formula & case & functional & remark & result \\
\hline
CF$_2$(ads) on C-precovered Ru(0001) with an C areal density of 3.9 × 10^14 cm⁻² & 1.02 nm² cell & rev-vdW-DF2 & this method missed its lab check on clean surfaces; the search may have missed a lower arrangement of the layer & formation energy (against HF(g), CH4(g) and H2(g)) 2.02 eV; change in adsorption energy from the clean surface (positive if weaker) 0.07 eV \\
Mo(111) with adsorbed SiHI$_2$ & - & optB88-vdW//rev-vdW-DF2 & the same calculation in rev-vdW-DF2 missed its lab check; some starts fell apart, so it may be short-lived & formation energy (against HI(g), SiH4(g) and H2(g)) -4.32 eV \\
N on O's site in amorphous InGaZnO4 of low density (5.24 g/cm³) & at an O site originally bonded to Zn at 1.86 Å, Zn at 1.89 Å, In at 2.05 Å, Fermi level at the conduction band minimum, against ½N2 and ½O2 & HISS & a learned potential made the glass; not checked against measurements, and a related check on crystals missed; a single hole may be bound too weakly; one site in one model & formation energy (charge 0) 4.42 eV \\
CHCHC adsorbed on CH$_3$C-precovered Rh(111) with 4.0 CH$_3$C per nm² & 1.01 nm² cell & optB88-vdW//rev-vdW-DF2 & the same calculation in rev-vdW-DF2 missed its lab check on clean surfaces & formation energy (against CH4(g) and H2(g)) 3.42 eV; change in adsorption energy from the clean surface (positive if weaker) 0.20 eV \\